First-principles data

Q: What does PBEsol give for Mg2SnSe4 (#227) (+0.8% (001) biaxial strain)?
A: The V/N is 24.7 Å³ per atom.

Task: estimate the mBJ result for Zn4S2SeTe (Fmm2).
Answer: calculated VBM–CBM gap 2.59 eV

Q: What does PET-OMat-S (machine-learned potential) give for ZrCu4Al8 (#139)?
A: The wavenumber of the lowest-lying optical phonon at the Brillouin zone centre (negative if imaginary) is 66.04 cm^-1.

Task: estimate the PBEsol result for CaMg3La2Ni4 (#21).
Answer: N(E) within ~0.2 eV of E_F 0.662 states/eV per atom